Formula, Symmetry, System, Method, Remark, Result
ferroelectric orthorhombic HfO2, -, "Al-F pair (AlHf–FO), charge -1, spin 1/2, on the O site with 3 Hf at a mean 2.10 Å, about C1 symmetry, nucleus: Hf with 6 O at 2.05 to 2.38 Å and 1 F at 2.47 Å, with the most spin", r2SCAN on HSE06 geometries, this charge is never the stable one; the electron may be partly the host's own, N↑ − N↓ in the atom's Voronoi cell 0.260 electrons
WO(C2H5)F3* → WO(C2H4)F3* + H* on W(110), -, -, RPBE//rev-vdW-DF2, this method puts whole depositions too far uphill, "reaction energy E_rxn, non-interacting separate adsorbates -0.76 eV"
C-type Y2O3, -, "vanadium replacing Y, charge +2, on the Y site with 6 O at 2.25 to 2.33 Å, atom: O with 1 V at 1.77 Å and 3 Y at 2.49 to 2.55 Å, 1.8 Å from the defect", r²SCAN, -, ground-state Bader charge of O -1.19 e; change in O Bader charge relative to the perfect crystal 0.28 e
amorphous Ga-Zn-O with Ga:Zn = 5:1, -, "Zn atom (bonded to 4 O at 1.98 to 2.02 Å), defect-free quenched configuration #8", LAK on r2SCAN geometries, such values missed their lab check; a learned potential made the glass, C_Q(⁶⁷Zn) 17.3 MHz
interstitial Ru in amorphous Ge2As3Se5, -, "total charge 0, sample mean over the set of cells", r²SCAN, a learned potential made the glass; the guest binds to a flaw of the glass in some cells, Q_Bader(Ru) at the initial minimum of the migration path 0.22 e; total spin magnetic moment at the initial NEB endpoint 0.0 μ_B; first-neighbor distance of Ru at the starting point of the migration path 2.41 angstrom; host strain energy at the start of the migration path 2.21 eV
wurtzite GaN, No. 186, "Ge-Li pair (GeGa–LiGa), charge +1, spin 1, about C1 symmetry, nucleus: N with 3 Ga at 1.95 to 1.96 Å and 1 Li at 2.22 Å, 3.54 Å from the atom with the most spin", r2SCAN on HSE06 geometries, in a test radical the isotropic part was over 25% off the all-electron value, ¹⁴N isotropic hyperfine coupling constant 21.5 MHz; nitrogen-14 anisotropic hyperfine parameter (A∥ − a)/2 15.3 MHz
amorphous In-Ga-Zn oxide (In:Ga:Zn = 1:4:1), -, "Ga atom (bonded to 5 O; to 6 O without the defect; 2.46 Å from the defect) at an O vacancy holding one H (charge +1; as H on metal; the missing O was bonded to 1 In, 1 Ga and 2 Zn; nearest metals Zn at 1.9 Å, Zn at 1.9 Å, In at 2.2 Å, Ga at 2.5 Å and Ga at 3.6 Å)", LAK on r2SCAN geometries, "such values missed their lab check; a learned potential made the glass; the sign means little, as η is near 1", C_Q(⁷¹Ga) -18.0 MHz
2H-WS2 (P63/mmc) with I on 2.08% of the S sites (7.7×10²⁰ cm⁻³), -, "bulk layered crystal, periodic array of neutral dopants, at the undoped r2SCAN+rVV10 lattice, no spin-orbit coupling", TASK on r2SCAN+rVV10 geometries, not checked against measurements; its carriers are neither clearly free nor bound, "shift of the valence band maximum on doping, referenced to the host atomic cores -0.018 eV; VBM spectral weight 99 %; iodine character of the valence band edge 0.2 %; minority-spin VBM minus majority-spin VBM 0.007 eV; E_C(doped) − E_C(undoped) with the host cores aligned -0.115 eV; unfolded spectral weight of the conduction band minimum 87 %"
amorphous In-Ga-O with In:Ga = 3:1, -, "O atom (bonded to 1 In and 2 Ga at 1.82 to 2.14 Å), defect-free quenched configuration #7", r2SCAN with semicore states, such values missed their lab check; a learned potential made the glass, NQCC C_Q for ¹⁷O 4.79 MHz
"bare α-quartz SiO2(0001), closed by siloxane bridges", -, "etch step (*O)2SiF2 + H2O(g) → (*O)SiF2(OH) + *OH (H2O breaking the Si-O back bond; once the site has reacted with 2 HF), cell area 1.44 nm²", r2SCAN+rVV10, -, "d_Si-O (new bond, product) 1.60 angstrom; d_O-H (new bond, product) 0.96 angstrom"
amorphous In-Zn-O with In:Zn = 1:5, -, "O atom (bonded to 4 Zn at 1.92 to 1.99 Å), defect-free quenched configuration #4", LAK on r2SCAN geometries, such values missed their lab check; a learned potential made the glass, NQCC C_Q for ¹⁷O 2.48 MHz
the reaction CoCl2* → CoCl* + Cl* on Si-terminated CoSi2(111) precovered with 16.1 Si per nm², -, 1.12 nm² cell, optB88-vdW//rev-vdW-DF2, this method puts whole depositions too far uphill; it may split as it lands, "reaction energy E_rxn, non-interacting separate adsorbates -0.22 eV"
gas-phase reaction ZrCl3(OtBu) → ZrCl3(OH) + Me2C=CH2, -, -, transition-state theory on r2SCAN-D4//PBE0-D3(BJ), not checked against measurements, log10(k∞/s⁻¹) at 300 °C -2.3; log10(k∞/s⁻¹) at 400 °C 0.2
ZrSiO4, No. 141, "F-vacancy pair (FO–VZr), charge 0, spin 1/2, about C1 symmetry, nucleus: O with 1 Si at 1.63 Å and 2 Zr at 2.13 to 2.29 Å, 2.84 Å from the atom with the most spin", HSE, this charge is never the stable one, ¹⁷O A-tensor eigenvalue of smallest magnitude -0.10 MHz; ¹⁷O principal hyperfine coupling constant (middle by magnitude) -0.22 MHz; ¹⁷O HFC principal value A_ii (greatest in magnitude) -11.9 MHz; core correction A_1c to the ¹⁷O Fermi-contact hyperfine coupling 2.96 MHz
clean wurtzite ZnO(10-10), -, "ordered monolayer of the carboxylic acid C5H10O2 (R-COOH → RCOO* + H*, R = butyl, H* on a surface anion)", rev-vdW-DF2, this kind of calculation missed its lab check, "coverage Γ of lowest E per molecule (tested at 2.98, 3.98 and 4.47) 2.98 molecules/nm²"
Pca2₁ ZrO2 with an uncompensated oxygen-vacancy concentration of 3.12% of the O sublattice, -, "(111) film, in-plane strain -2% (biaxial), Zr32O62 cell, uniform P → −P path via the tetragonal structure", HSE06 on r2SCAN+rVV10 geometries, -, calculated band-gap energy (at the transition state) 1.98 eV
gaseous ozone (O3), -, "O atom (bonded to 2 O), isolated gas-phase molecule", all-electron r2SCAN ΔSCF on r2SCAN+rVV10 geometries, -, ΔBE(O 1s) vs. gas-phase H2O (reference O bonded to 2 H) 7.33 eV
HfZrO4, No. 7, "Ga-vacancy pair (GaHf–VO), polar orthorhombic phase, Hf and Zr in alternate (001) planes, charge +2, spin 1/2, on the O site with 2 Hf and 1 Zr at a mean 2.11 Å, about C1 symmetry, nucleus: Zr with 7 O at 2.02 to 2.32 Å, 2.32 Å from the atom with the most spin", r2SCAN on HSE06 geometries, the isotropic part is numerically unsure by about 3 MHz; the isotropic part lacks core polarization; in a test radical the isotropic part was over 25% off the all-electron value, isotropic component of the ⁹¹Zr hyperfine tensor 9.10 MHz
AlN(10-10) with all Al on-top sites singly occupied by OH and all N on-top sites by H, -, "band of the bend of OH bonded to Al (2 modes per cell) at the reacting site after the step O-H* + HfCl4 → O-HfCl3* + HCl, simulation cell of 0.9 nm²", r2SCAN+rVV10, not checked against measurements; the product may have lower forms, infrared band strength per cell for out-of-plane polarisation 26 km/mol
gas-phase dissociative ionization e⁻ + MnCp(CO)(N2) → MnCp(CO) + N2⁺ + 2 e⁻, -, -, r2SCAN-D4//ωB97X-D3(BJ), not checked against measurements; a ground state's spin is unsure, thermochemical onset at 0 K 16.33 eV
amorphous oxide with a metal composition of In:Ga:Zn = 1:1:4, -, "Zn atom (bonded to 4 O; 2.80 Å from the defect) at interstitial H (charge -1; as a hydroxyl; nearest metals Ga at 2.4 Å, Ga at 2.6 Å, Ga at 2.6 Å, Zn at 2.7 Å and Zn at 2.8 Å)", HSE06 on r2SCAN geometries, "such values missed their lab check; a learned potential made the glass; it may ionize in a larger cell; metals trap two of the electrons, and in HSE06 such forms are almost never as stable as charge +1; includes a lasting rearrangement of the glass", C_Q(⁶⁷Zn) 24.1 MHz
Co, P63/mmc, "step along [-12-10] on the (10-10) surface, unreconstructed, terrace ending in a close pair of planes, one layer high, from the vicinal (40-41) surface with terraces 15.8 Å wide, second lowest-energy edge termination in PBEsol, whose least coordinated atom is Co with 6 neighbours", LDA on rescaled PBEsol geometries, the same calculation in r2SCAN+rVV10 missed its lab check, energy to form one repeat length of step edge 733 meV; step energy per unit length 301.7 meV/Å
amorphous oxide with a metal composition of In:Ga:Zn = 3:2:1, -, "In atom (bonded to 5 O; 3.53 Å from the defect) at an O vacancy (charge +2; the missing O was bonded to 1 In and 2 Ga; nearest metals Ga at 1.7 Å, In at 2.4 Å, Ga at 2.9 Å, Ga at 3.0 Å and In at 3.4 Å)", HSE06 on r2SCAN geometries, "such values missed their lab check, which had only other elements; a learned potential made the glass; includes a lasting rearrangement of the glass", indium-115 quadrupolar coupling C_Q -338 MHz
gaseous W(PF3)4, -, name: tetrakis(trifluorophosphine)tungsten, B2GP-PLYP-D3(BJ)//ωB97X-D3(BJ), not checked against measurements, ionisation energy (vertical) 9.00 eV; AIE 8.40 eV; vertical electron affinity 2.29 eV; adiabatic electron affinity (EA_a) 2.62 eV; vertical detachment energy of the anion 2.97 eV